| compound | symmetry | theory | remark | result |
|---|---|---|---|---|
| monoclinic Li3NdHo2Se6 | C2/m, monoclinic | DFT-HSE06 | 4f levels left out | calculated least direct gap 2.86 eV |
| triclinic C13H12N2O | P-1, triclinic | DFT-HSE06 | - | calculated least direct gap 4.19 eV; calculated band gap with spin-orbit coupling 4.17 eV |
| monoclinic Co7Rh3 | C2/m, monoclinic | DFT-r2SCAN | - | mean Bader charge (Co) 0.22 e; mean Bader charge (Rh) -0.52 e |
| monoclinic Cs2Sr2PuO6 | C2/m, monoclinic | r2SCAN+U | - | field gradient Vzz (Cs) -16.1 ×10²¹ V/m²; field gradient's asymmetry (Cs) 0.16; quadrupole coupling size (Cs) 1.34 MHz; highest NQR line (Cs) 0.286 MHz; field gradient Vzz (Sr) 9.22 ×10²¹ V/m²; field gradient's asymmetry (Sr) 0.10 |
| triclinic Cu4P3Se4 | P-1, triclinic | DFT-r2SCAN | - | elastic constant (C11) 93.2 GPa; elastic constant (C12) 16.7 GPa; elastic constant (C13) 19.6 GPa; elastic constant (C22) 71.6 GPa; elastic constant (C23) 32.2 GPa; elastic constant (C33) 82.3 GPa |
| tetragonal La2AlSb4 | P-4m2, tetragonal | r2SCAN+rVV10 | - | plasma frequency 4.12 eV; rms Fermi velocity 8.41 ×10⁵ m/s; resistivity times mean free path 28.2 ×10⁻¹⁶ Ω m²; lowest plasma frequency 1.29 eV; highest plasma frequency 4.97 eV; resistivity times mean free path along best axis 19.9 ×10⁻¹⁶ Ω m² |
| orthorhombic Y3Co4Ge4 | Immm, orthorhombic | DFT-r2SCAN | - | states at the Fermi level per eV per atom of its element (Y 4d) 0.23; states at the Fermi level per eV per atom of its element (Co 3d) 0.39; states at the Fermi level per eV per atom of its element (Ge 4s) 0.009; states at the Fermi level per eV per atom of its element (Ge 4p) 0.16 |
| K4AgCl6 | P4/mnc | r2SCAN+rVV10 | - | distance to the next valence band of its spin 0.17 eV |